[optPBE-vdW] orthorhombic Ag5Ni6Ir (space group Immm): net moment = 0.16 μB per atom
[PBEsol+SOC] hexagonal PbHgEu (space group P63mc), (10-10) slab, 4.3 Å film: net moment = 2.41 μB per atom
[HSE06] tetragonal Mn2BaGe2 (space group I4/mmm): net moment = 1.56 μB per atom
[PBEsol] Heusler SnCo2Ti (space group Fm-3m), (110) slab, 6.4 Å film: net moment = 0.02 μB per atom
[PBEsol] rhombohedral AlFe3Ge (space group R-3m): net moment = 0.97 μB per atom
[PBEsol] rhombohedral GdKS2 (space group R-3m), (11-20) slab, 6.1 Å film: net moment = 1.75 μB per atom
[PBEsol] tetragonal NbSmNaKO5 (space group P4/nmm), (100) slab, 8.5 Å film: net moment = 0.56 μB per atom
[rVV10] rhombohedral VHf2S6 (space group R-3): net moment = 0.11 μB per atom
[PBEsol] trigonal Co7Ti5 (space group P-3m1), (10-10) slab, 12.4 Å film: net moment = 0.15 μB per atom
[r2SCAN] tetragonal PdPt2Fe4 (space group I4mm): net moment = 1.72 μB per atom
[r2SCAN] Ni4Co2AuIn3 (space group Pm): net moment = 0.49 μB per atom
[r2SCAN] EuHg (space group Pm-3m), (110) surface, 5.4 Å film: net moment = 3.75 μB per atom
[PBEsol] hexagonal triuranium octoxide, (10-10) slab, 5.9 Å film: net moment = 0.18 μB per atom
[HISS] monoclinic NiIrO4 (space group P2/c), (001) slab, 5.0 Å film: net moment = 0.17 μB per atom
[r2SCAN+rVV10] trigonal CuMgNaF6 (space group P312), (11-20) slab, 5.1 Å film (remark: doubtful: the run may have ended in a false, metastable or unconverged electronic or spin state): net moment = 0.00 μB per atom
[r2SCAN] rhombohedral Pd3Co (space group R-3m), (11-20) slab, 5.4 Å film: net moment = 0.80 μB per atom